layer of atomic H on the Si/Ti-terminated C54-TiSi2(131) surface, axes a < b < c, 9.5 H atoms/nm² by RPBE on rescaled rev-vdW-DF2 geometries (remark: the same calculation in rev-vdW-DF2 missed its lab check on pure metals) → mean adsorption energy per H atom (H taken from gaseous ½ H2, negative if exothermic) -0.07 eV